crystal & symmetry & system & functional & remark & substitution energy [eV] \\
\hline
MnFe3B4 & Pmm2 & Zn substituting for Fe (site 3 of 3), 1 in 12 & DFT (PBEsol) & - & 2.12 \\
orthorhombic Fe3 Mn1 Ni8 & F222, no. 22 & Pt$_{Fe}$ (next to 12 Ni), 1 in 9 & PET-OMat-S (machine-learned potential) & - & -0.14 \\
orthorhombic Cu3 Pd1 Sn4 Sr2 & C222, no. 21 & La$_{Sr}$, 1 in 6 & DFT (PBEsol) & - & -0.63 \\
monoclinic Cu4 Si4 Yb3 & C2/m, no. 12 & Bi$_{Si}$ (6-fold site), 1 in 12 & MACE-MPA-0 (machine-learned potential) & - & 0.15 \\
tetragonal As1 Pd5 Sc1 & P4/mmm, no. 123 & Ga$_{As}$, 1 in 4 & r2SCAN+rVV10+SOC & - & -0.43 \\
tetragonal Mn1 Sn2 & I4/mcm, no. 140 & Be$_{Sn}$, 1 in 16 & mBEEF & doubtful: it includes the strain energy of another functional's geometry & 1.24 \\
Au6Ag2Zn3 & C2/m & Pt substituting for Ag, 1 in 6 & HSE06 hybrid DFT & - & -0.52 \\
infinite-layer SrCuO$_2$ & P4/mmm, no. 123 & Cd$_{Sr}$, 1 in 8 & HSE06 hybrid DFT & - & 4.32 \\
hexagonal Ga1 Si1 Sr1 & P-6m2, no. 187 & Al$_{Ga}$, 1 in 8 & HSE06 hybrid DFT & - & 0.20 \\
orthorhombic Nb2 S8 Ta1 W1 & Pmm2, no. 25 & As$_{S}$ (next to 1 Nb and 2 Ta), 1 in 16 & rVV10 & - & 2.34 \\
ScNi5Al4 & P4/mmm & Ag substituting for Ni (14-fold site), 1 in 20 & r2SCAN meta-GGA & - & 1.70 \\
trigonal Hg1 Po1 & P3$_1$21, no. 152 & Ga$_{Hg}$, 1 in 12 & SCAN & doubtful: it includes the strain energy of another functional's geometry & 0.20 \\
L12 Ni$_3$Sn & Pm-3m, no. 221 & Na$_{Ni}$, 1 in 24 & r2SCAN meta-GGA & - & 1.78 \\
monoclinic Cd7 Mg1 Se3 Te5 & Cm, no. 8 & As$_{Se}$ (site 1 of 2), 1 in 6 & r2SCAN+D3(BJ) & - & 2.14 \\
Au4Cu3Zn & C2/m & Pd substituting for Cu (next to 8 Au and 4 Zn), 1 in 12 & HSE06 hybrid DFT & - & -0.55 \\
cubic B6 Sr1 & Pm-3m, no. 221 & K$_{Sr}$, 1 in 8 & PET-OMat-S (machine-learned potential) & - & 2.49 \\
Li5Tl2 & R-3m & In substituting for Tl, 1 in 8 & DFT-LDA & doubtful: it includes the strain energy of another functional's geometry & -0.05 \\
hexagonal Ba2 Ga5 Sn1 Sr3 & P-6m2, no. 187 & As$_{Sn}$, 1 in 4 & MACE-MPA-0 (machine-learned potential) & - & -0.43 \\
Zn$_2$SiO$_4$-II & - & Na$_{Si}$, 1 in 6 & PET-OMat-S (machine-learned potential) & - & 10.41 \\
cubic Ag4 Ca1 Mg1 & F-43m, no. 216 & Cd$_{Mg}$, 1 in 4 & DFT (PBEsol) & - & 0.09 \\
tetragonal Cu1 H2 Ti2 & I4/mmm, no. 139 & Au$_{Cu}$, 1 in 5 & r2SCAN+rVV10 & - & -0.54 \\
ScHfN2 & P63/mmc & C substituting for N, 1 in 16 & r2SCAN+D3(BJ) & - & 2.14 \\
trigonal Au1 Bi1 In1 & P3m1, no. 156 & Zn$_{In}$ (site 1 of 3), 1 in 12 & HSE06 hybrid DFT & doubtful: it includes the strain energy of another functional's geometry & 0.18 \\
ilmenite-type ZnSnO$_3$ & - & As$_{Sn}$, 1 in 8 & HSE06 hybrid DFT & - & 2.74 \\
double perovskite MgLa$_2$GeO$_6$ & - & Al$_{Ge}$, 1 in 4 & BLYP & doubtful: it includes the strain energy of another functional's geometry & -2.91 \\
orthorhombic Cl1 F3 K2 Pd1 & Amm2, no. 38 & Cu$_{Pd}$, 1 in 4 & WC & doubtful: it includes the strain energy of another functional's geometry & -0.33 \\
rhombohedral Ag4 Al1 Cu3 & R3m, no. 160 & Au$_{Ag}$ (site 1 of 4), 1 in 16 & r2SCAN+SOC & doubtful: it includes the strain energy of another functional's geometry & -0.33 \\
tetragonal Cr4 Fe5 & I4/mmm, no. 139 & Co$_{Cr}$, 1 in 12 & r2SCAN meta-GGA & doubtful: the cells may be in different spin or electronic states, so their differences needn't come from the stated change & -1.32 \\
monoclinic Al1 As2 In5 P4 & Pm, no. 6 & Cd$_{Al}$, 1 in 4 & MACE-MPA-0 (machine-learned potential) & - & 0.85 \\
cubic Ni1 Ti2 & Fd-3m, no. 227 & Pd$_{Ni}$, 1 in 8 & AM05 & doubtful: it includes the strain energy of another functional's geometry & -0.19 \\
trigonal C3 Ta2 Ti1 V3 & P3m1, no. 156 & W$_{V}$ (site 1 of 3), 1 in 12 & rMS-RPBEl & doubtful: it includes the strain energy of another functional's geometry & 0.37 \\
tetragonal PbTiO$_3$ & P4mm, no. 99 & Ge$_{Pb}$, 1 in 8 & HSE06 hybrid DFT & doubtful: it includes the strain energy of another functional's geometry & 0.45 \\